DFT results

At the r²SCAN+rVV10 level, LuS2 [P4/nmm] shows a volume of 18.6 Å³ per atom.